Computed values

| crystal | symmetry | case | method | remark | result |
|---|---|---|---|---|---|
| Pt1 Sn1 U1 | P-62m | - | BLYP+SOC | - | net magnetic moment μ 0.74 μB/atom |
| Al2 Ga4 N5 P1 | R3 | As_{N} center (site 3 of 3), 1 of 10 replaced | MS-B86bl | doubtful: it includes the strain energy of another functional's geometry | substitution energy 2.12 eV |
| Al2 Au7 Cu1 (100) | I4/mmm | 4.1 Å slab | r2SCAN | doubtful | work function 4.77 eV |
| hafnium disulfide | Fd-3m | neutral V_{Hf} center, in the sulfur-rich limit, using a cell of 24 atoms | r2SCAN | doubtful: the cell, or its vacuum, may be too small for this result | formation energy E_f 2.97 eV |